Calculated properties

Crystal  Space group  Functional  Result
Ba-Pd-Cu compound Ba3Pd7Cu2  R-3m, No. 166  r2SCAN  ħω_p (intraband, unscreened) 1.83 eV; unscreened plasma energy (minimum over polarisation directions) 1.58 eV; energy of the lowest plasmon mode 21.13 eV; solar absorptance αs (opaque) 48 %; VLT (10 nm film) 22 %; bandwidth of hyperbolic dispersion 0.00 eV
Ti-Ta-Fe compound Ti3TaFe2  P4/mmm, No. 123  r2SCAN  ħω_p (intraband, unscreened) 4.01 eV; unscreened plasma energy (minimum over polarisation directions) 3.13 eV; energy of the lowest plasmon mode 18.16 eV; solar absorptance αs (opaque) 41 %; VLT (10 nm film) 18 %; bandwidth of hyperbolic dispersion 0.00 eV
Lu4Ni13C4 (lutetium nickel carbide)  Cmmm, No. 65  r2SCAN  ħω_p (intraband, unscreened) 2.19 eV; unscreened plasma energy (minimum over polarisation directions) 1.96 eV; energy of the lowest plasmon mode 13.72 eV; plasmonic quality factor −ε1/ε2 at 633 nm 0.04; solar absorptance αs (opaque) 43 %; VLT (10 nm film) 27 %
Sb4SeSn5  I4/mmm, No. 139  r²SCAN+rVV10  ħω_p (intraband, unscreened) 6.74 eV; unscreened plasma energy (minimum over polarisation directions) 6.15 eV; energy of the lowest plasmon mode 14.95 eV; plasmonic quality factor −ε1/ε2 at 633 nm 0.95; solar absorptance αs (opaque) 21 %; VLT (10 nm film) 13 %
Sc5MgRh6  Immm  r2SCAN  ħω_p (intraband, unscreened) 4.41 eV; unscreened plasma energy (minimum over polarisation directions) 4.24 eV; energy of the lowest plasmon mode 10.91 eV; plasmonic quality factor −ε1/ε2 at 633 nm 0.61; solar absorptance αs (opaque) 40 %; VLT (10 nm film) 42 %
TiReSi (titanium rhenium silicide)  P-62m, No. 189  r2SCAN  ħω_p (intraband, unscreened) 2.28 eV; unscreened plasma energy (minimum over polarisation directions) 1.70 eV; energy of the lowest plasmon mode 22.63 eV; solar absorptance αs (opaque) 46 %; VLT (10 nm film) 12 %; bandwidth of hyperbolic dispersion 0.00 eV
Sc-Zr-Cu-Sn compound ScZrCu2Sn2  P3m1, No. 156  r2SCAN  ħω_p (intraband, unscreened) 2.62 eV; energy of the lowest plasmon mode 14.56 eV; solar absorptance αs (opaque) 50 %; VLT (10 nm film) 24 %; bandwidth of hyperbolic dispersion 0.00 eV; average interband contribution to Im(ε) in the 800–2500 nm range 19
Cr-Al compound Cr4Al3  I4/mmm, No. 139  r2SCAN  ħω_p (intraband, unscreened) 2.27 eV; unscreened plasma energy (minimum over polarisation directions) 1.65 eV; energy of the lowest plasmon mode 18.43 eV; solar absorptance αs (opaque) 47 %; VLT (10 nm film) 17 %; bandwidth of hyperbolic dispersion 0.00 eV
YAuSi  Immm  r2SCAN  ħω_p (intraband, unscreened) 3.22 eV; unscreened plasma energy (minimum over polarisation directions) 3.02 eV; energy of the lowest plasmon mode 14.09 eV; plasmonic quality factor −ε1/ε2 at 633 nm 0.23; solar absorptance αs (opaque) 48 %; VLT (10 nm film) 32 %
PdSn3  Cmce  r2SCAN  ħω_p (intraband, unscreened) 4.46 eV; unscreened plasma energy (minimum over polarisation directions) 4.32 eV; energy of the lowest plasmon mode 14.13 eV; plasmonic quality factor −ε1/ε2 at 633 nm 0.41; solar absorptance αs (opaque) 29 %; VLT (10 nm film) 12 %
Eu-Co-Al compound EuCo2Al9  P6/mmm, No. 191  r2SCAN  ħω_p (intraband, unscreened) 3.19 eV; unscreened plasma energy (minimum over polarisation directions) 2.84 eV; energy of the lowest plasmon mode 15.24 eV; solar absorptance αs (opaque) 45 %; VLT (10 nm film) 15 %; bandwidth of hyperbolic dispersion 0.00 eV
Sr-Ca-Pt compound Sr2CaPt9  R-3m, No. 166  r2SCAN  ħω_p (intraband, unscreened) 3.44 eV; unscreened plasma energy (minimum over polarisation directions) 2.37 eV; plasmonic quality factor −ε1/ε2 at 633 nm 0.44; solar absorptance αs (opaque) 36 %; VLT (10 nm film) 23 %; bandwidth of hyperbolic dispersion 0.00 eV
Ta2SnB (tantalum tin boride)  P63/mmc, No. 194  r2SCAN  ħω_p (intraband, unscreened) 5.06 eV; unscreened plasma energy (minimum over polarisation directions) 4.07 eV; energy of the lowest plasmon mode 19.47 eV; solar absorptance αs (opaque) 46 %; VLT (10 nm film) 34 %; bandwidth of hyperbolic dispersion 0.00 eV
Fe-Ni compound Fe3Ni2  P4/mmm, No. 123  r2SCAN  ħω_p (intraband, unscreened) 6.75 eV; unscreened plasma energy (minimum over polarisation directions) 6.06 eV; energy of the lowest plasmon mode 12.09 eV; plasmonic quality factor −ε1/ε2 at 633 nm 0.14; solar absorptance αs (opaque) 35 %; VLT (10 nm film) 18 %
La-Pd-Sn compound La3Pd4Sn4  Immm, No. 71  r2SCAN  ħω_p (intraband, unscreened) 2.89 eV; unscreened plasma energy (minimum over polarisation directions) 2.60 eV; energy of the lowest plasmon mode 12.49 eV; plasmonic quality factor −ε1/ε2 at 633 nm 0.01; solar absorptance αs (opaque) 45 %; VLT (10 nm film) 26 %
Sr2Ir3CuGa4  P-4m2  r2SCAN  ħω_p (intraband, unscreened) 4.00 eV; unscreened plasma energy (minimum over polarisation directions) 3.14 eV; energy of the lowest plasmon mode 13.24 eV; plasmonic quality factor −ε1/ε2 at 633 nm 0.30; solar absorptance αs (opaque) 37 %; VLT (10 nm film) 27 %
Rh-Zn-Ga compound Rh4Zn3Ga  P4/mmm, No. 123  r2SCAN  ħω_p (intraband, unscreened) 6.65 eV; energy of the lowest plasmon mode 16.01 eV; solar absorptance αs (opaque) 39 %; VLT (10 nm film) 29 %; bandwidth of hyperbolic dispersion 0.00 eV; average interband contribution to Im(ε) in the 800–2500 nm range 13
Mn-Ni-Zn compound Mn3Ni4Zn  R-3m, No. 166  r2SCAN  ħω_p (intraband, unscreened) 6.22 eV; unscreened plasma energy (minimum over polarisation directions) 6.07 eV; energy of the lowest plasmon mode 14.66 eV; plasmonic quality factor −ε1/ε2 at 633 nm 0.23; solar absorptance αs (opaque) 41 %; VLT (10 nm film) 35 %
La-Pd-In-Ga compound La2Pd4InGa  P-3m1, No. 164  r2SCAN  ħω_p (intraband, unscreened) 4.78 eV; unscreened plasma energy (minimum over polarisation directions) 3.36 eV; energy of the lowest plasmon mode 10.49 eV; plasmonic quality factor −ε1/ε2 at 633 nm 0.54; solar absorptance αs (opaque) 40 %; VLT (10 nm film) 48 %
Ag-Zn-Ga compound Ag3Zn4Ga  P4/mmm, No. 123  r2SCAN  ħω_p (intraband, unscreened) 8.64 eV; unscreened plasma energy (minimum over polarisation directions) 8.30 eV; energy of the lowest plasmon mode 10.65 eV; plasmonic quality factor −ε1/ε2 at 633 nm 1.9; solar absorptance αs (opaque) 15 %; VLT (10 nm film) 19 %
Gd-Ga compound Gd5Ga3  P4/ncc, No. 130  r2SCAN  ħω_p (intraband, unscreened) 0.98 eV; unscreened plasma energy (minimum over polarisation directions) 0.64 eV; energy of the lowest plasmon mode 13.25 eV; plasmonic quality factor −ε1/ε2 at 633 nm 0.16; solar absorptance αs (opaque) 46 %; VLT (10 nm film) 33 %
Ca2Ag4Ga3Sn  P-4m2  r2SCAN  ħω_p (intraband, unscreened) 5.49 eV; unscreened plasma energy (minimum over polarisation directions) 3.09 eV; energy of the lowest plasmon mode 11.00 eV; plasmonic quality factor −ε1/ε2 at 633 nm 1.2; solar absorptance αs (opaque) 28 %; VLT (10 nm film) 37 %
Mg-Pt-Ag compound Mg8Pt2Ag  C2/m, No. 12  r2SCAN  ħω_p (intraband, unscreened) 5.55 eV; unscreened plasma energy (minimum over polarisation directions) 4.78 eV; energy of the lowest plasmon mode 10.15 eV; plasmonic quality factor −ε1/ε2 at 633 nm 1.4; solar absorptance αs (opaque) 21 %; VLT (10 nm film) 27 %
La-Pd-In compound La3Pd4In2  C2/m, No. 12  r2SCAN  ħω_p (intraband, unscreened) 3.17 eV; unscreened plasma energy (minimum over polarisation directions) 2.64 eV; energy of the lowest plasmon mode 11.17 eV; plasmonic quality factor −ε1/ε2 at 633 nm 0.32; solar absorptance αs (opaque) 43 %; VLT (10 nm film) 38 %
AlZr3N2 (aluminum zirconium nitride)  P63/mmc, No. 194  r2SCAN  ħω_p (intraband, unscreened) 2.73 eV; unscreened plasma energy (minimum over polarisation directions) 2.56 eV; energy of the lowest plasmon mode 15.08 eV; plasmonic quality factor −ε1/ε2 at 633 nm 0.21; solar absorptance αs (opaque) 42 %; VLT (10 nm film) 23 %
Ag-Au-Zn compound AgAu2Zn5  I4/mmm, No. 139  r2SCAN  ħω_p (intraband, unscreened) 8.44 eV; unscreened plasma energy (minimum over polarisation directions) 7.98 eV; energy of the lowest plasmon mode 11.26 eV; plasmonic quality factor −ε1/ε2 at 633 nm 0.95; solar absorptance αs (opaque) 20 %; VLT (10 nm film) 22 %
Hf2Ni2Ir4B  I4/mmm  r2SCAN  ħω_p (intraband, unscreened) 2.81 eV; unscreened plasma energy (minimum over polarisation directions) 2.14 eV; energy of the lowest plasmon mode 14.52 eV; solar absorptance αs (opaque) 46 %; VLT (10 nm film) 14 %; bandwidth of hyperbolic dispersion 0.00 eV
Mg-Al compound MgAl5  P1, No. 1  r2SCAN  ħω_p (intraband, unscreened) 10.22 eV; unscreened plasma energy (minimum over polarisation directions) 9.84 eV; energy of the lowest plasmon mode 15.11 eV; plasmonic quality factor −ε1/ε2 at 633 nm 3.2; solar absorptance αs (opaque) 8 %; VLT (10 nm film) 10 %
Sc-Ir-Au compound Sc6IrAu5  Cmmm, No. 65  r2SCAN  ħω_p (intraband, unscreened) 4.87 eV; unscreened plasma energy (minimum over polarisation directions) 4.34 eV; energy of the lowest plasmon mode 11.99 eV; plasmonic quality factor −ε1/ε2 at 633 nm 0.60; solar absorptance αs (opaque) 40 %; VLT (10 nm film) 58 %
CaNb4O6 (calcium niobium oxide)  P4/mmm, No. 123  r2SCAN  ħω_p (intraband, unscreened) 3.44 eV; unscreened plasma energy (minimum over polarisation directions) 3.23 eV; energy of the lowest plasmon mode 13.03 eV; solar absorptance αs (opaque) 59 %; VLT (10 nm film) 35 %; bandwidth of hyperbolic dispersion 0.00 eV
Ga-Sn compound Ga5Sn2  C2/m, No. 12  r2SCAN  ħω_p (intraband, unscreened) 7.21 eV; unscreened plasma energy (minimum over polarisation directions) 4.62 eV; energy of the lowest plasmon mode 13.62 eV; plasmonic quality factor −ε1/ε2 at 633 nm 0.80; solar absorptance αs (opaque) 20 %; VLT (10 nm film) 10 %
Ta-Nb-W compound Ta5Nb2W  Pbam, No. 55  r2SCAN  ħω_p (intraband, unscreened) 3.84 eV; unscreened plasma energy (minimum over polarisation directions) 3.66 eV; energy of the lowest plasmon mode 21.90 eV; plasmonic quality factor −ε1/ε2 at 633 nm 0.27; solar absorptance αs (opaque) 35 %; VLT (10 nm film) 20 %